[r²SCAN+rVV10] GeS2 with an amorphous structure, reaction Ge-S + HBr → Ge-Br + H-S of one molecule with one Ge-S bond, at one typical 2.21 Å bond of the attacked GeS4 unit, leaving S shared by 2 Ge with a bond angle of 98°, product-state values (remark: a learned potential made the glass; other bonds change too): distance between the attacked Ge and the leaving S = 3.89 Å, distance between the attacked Ge and the Br of the molecule = 2.32 Å, separation between the incoming molecule's Br and the transferred H = 3.69 Å, distance d(S–H) between the leaving and transferred atoms = 1.35 Å